First-principles data

Task: estimate the PBE result for Ag4 Cl5 Na1 (C2/m) (in the NaAg4Br5 lattice).
Answer: mean nearest-neighbor separation 2.771 angstrom and avg. NN distance at the Cl site (6 neighbors) 2.940 angstrom

Q: What does PBEsol give for Ti4MoN5 (C2/m) (-3% biaxial strain in the (001) plane, other dimensions held)?
A: The mean nearest-neighbor separation is 2.041 angstrom, the shortest Ti–neighbor distance in the first coordination shell is 2.018 angstrom and the longest Ti bond length in the first coordination shell is 2.154 angstrom.

Task: estimate the PBEsol result for Ga1 H2 La1 Te2 (Pmm2) (in the YGaTe2H2 lattice).
Answer: mean nearest-neighbor separation 2.320 angstrom and avg. NN distance at the La site (2 neighbors) 2.138 angstrom

Task: estimate the PBEsol result for Cd1 Hg1 Te3 Zn1 (P3m1) (under biaxial strain of -3.6% in the (0001) plane, other dimensions fixed).
Answer: mean nearest-neighbor separation 2.660 angstrom, shortest Zn–neighbor distance in the first coordination shell 2.578 angstrom and longest Zn bond length in the first coordination shell 2.620 angstrom

Task: estimate the PBE result for Ca2 Pb3 Sb2 Sn1 (P-4m2) (+0.75% [110]/[001] shear strain).
Answer: mean nearest-neighbor separation 3.413 angstrom, shortest Sn–neighbor distance in the first coordination shell 3.398 angstrom and longest Sn bond length in the first coordination shell 3.503 angstrom

Task: estimate the PBE result for Ag1 Cu1 S2 (P21/c) (under biaxial strain of +2.4% in the (001) plane, other dimensions fixed).
Answer: mean nearest-neighbor separation 2.338 angstrom, shortest Ag–neighbor distance in the first coordination shell 2.473 angstrom and longest Ag bond length in the first coordination shell 2.590 angstrom

Task: estimate the r²SCAN result for Si7 Sn3 (R3m) (under biaxial strain of -2.4% in the (0001) plane, other dimensions fixed).
Answer: mean nearest-neighbor separation 2.416 angstrom, shortest Sn–neighbor distance in the first coordination shell 2.505 angstrom and longest Sn bond length in the first coordination shell 2.584 angstrom

Task: estimate the PBE result for As1 Nb1 P1 Ta1 (P3m1) (+2.4% [11-20]/[0001] shear strain).
Answer: mean nearest-neighbor separation 2.539 angstrom, shortest As–neighbor distance in the first coordination shell 2.606 angstrom and longest As bond length in the first coordination shell 2.669 angstrom

Task: estimate the PBE result for Bi1 Li1 O6 Pb2 (P4/mmm) (in the LiBiHf2O6 lattice).
Answer: mean nearest-neighbor separation 2.211 angstrom and avg. NN distance at the Pb site (6 neighbors) 2.080 angstrom

Task: estimate the PBEsol result for Mo4 Ta1 Ti1 W2 (R-3m) (under biaxial strain of +1% in the (0001) plane, other dimensions fixed).
Answer: mean nearest-neighbor separation 2.714 angstrom, shortest Ta–neighbor distance in the first coordination shell 2.736 angstrom and longest Ta bond length in the first coordination shell 2.754 angstrom

Q: What does PBEsol give for ZrNbN2 (P-6m2) (on the lattice of TiNbN2)?
A: The mean nearest-neighbor separation is 2.136 angstrom and the avg. NN distance at the Zr site (6 neighbors) is 2.183 angstrom.

Q: What does rev-vdW-DF2 give for WO2F2 (tungsten difluoride dioxide) (Pmc21) (under biaxial strain of +2% in the (100) plane, other dimensions fixed)?
A: The mean nearest-neighbor separation is 1.815 angstrom and the shortest W–neighbor distance in the first coordination shell is 1.775 angstrom.

Task: estimate the PBE result for Au1 Co1 Zr4 (I422) (+2.4% [100]/[001] shear strain).
Answer: mean nearest-neighbor separation 2.769 angstrom, shortest Au–neighbor distance in the first coordination shell 2.671 angstrom and longest Au bond length in the first coordination shell 2.861 angstrom

Q: What does PBE give for Hf2ZrTiO8 (Cmm2) (-3% uniaxial strain along [100], other dimensions held)?
A: The mean nearest-neighbor separation is 2.002 angstrom, the shortest Hf–neighbor distance in the first coordination shell is 2.019 angstrom and the longest Hf bond length in the first coordination shell is 2.111 angstrom.

Q: What does PBEsol give for V2O5 (vanadia) (Cmmm) (in the Ta2O5 lattice)?
A: The mean nearest-neighbor separation is 1.914 angstrom and the avg. NN distance at the V site (6 neighbors) is 2.001 angstrom.

Q: What does PBEsol give for In2GaN3 (Cmc21) (on the lattice of In2AlN3)?
A: The mean nearest-neighbor separation is 1.999 angstrom and the avg. NN distance at the Ga site (4 neighbors) is 1.933 angstrom.

Task: estimate the r²SCAN+D3(BJ) result for demicheleite-(I) (bismuth sulfide iodide) (Pnma) (-4.5% [100] uniaxial strain, lateral dimensions fixed).
Answer: mean nearest-neighbor separation 2.804 angstrom, shortest S–neighbor distance in the first coordination shell 2.598 angstrom and longest S bond length in the first coordination shell 2.735 angstrom

Task: estimate the PBEsol result for Fe1 Mn1 P2 (Pmn21) (+6.75% [001]/[100] shear strain).
Answer: mean nearest-neighbor separation 2.220 angstrom, shortest Mn–neighbor distance in the first coordination shell 2.222 angstrom and longest Mn bond length in the first coordination shell 2.330 angstrom

Task: estimate the PBEsol result for a 2D slab of Ge1 S2 Sn1 (in the SnGeSe2 lattice).
Answer: mean nearest-neighbor separation 2.455 angstrom, thickness between the outermost atoms 2.580 angstrom and average distance from the S site to the atoms in its nearest-neighbour shell 2.738 angstrom

Task: estimate the PBEsol result for Ba1 O6 Sr1 Ti1 Zr1 (Pmmm) (in the BaSrHfZrO6 lattice).
Answer: mean nearest-neighbor separation 2.210 angstrom and avg. NN distance at the Ti site (6 neighbors) 2.029 angstrom

Task: estimate the PBEsol result for a 2D slab of MoO3 (molybdic oxide) (in-plane εxx = εyy = +1.5%).
Answer: mean nearest-neighbor separation 1.763 angstrom, thickness between the outermost atoms 6.176 angstrom, shortest O–neighbor distance in the first coordination shell 1.673 angstrom and longest O bond length in the first coordination shell 1.950 angstrom

Q: What does PBEsol give for C1 N1 Nb2 (P-3m1) (under biaxial strain of +2% in the (0001) plane, other dimensions fixed)?
A: The mean nearest-neighbor separation is 2.226 angstrom, the shortest N–neighbor distance in the first coordination shell is 2.250 angstrom and the longest N bond length in the first coordination shell is 2.250 angstrom.

Q: What does PBE give for a 2D slab of Ga2 S1 Te2 (in the In2Te2S lattice)?
A: The mean nearest-neighbor separation is 2.720 angstrom, the thickness between the outermost atoms is 6.016 angstrom and the avg. NN distance at the Ga site (6 neighbors) is 2.816 angstrom.

Q: What does rev-vdW-DF2 give for Pb1 Se4 W1 (P2/m) (in the SnWSe4 lattice)?
A: The mean nearest-neighbor separation is 2.583 angstrom and the avg. NN distance at the Pb site (6 neighbors) is 2.885 angstrom.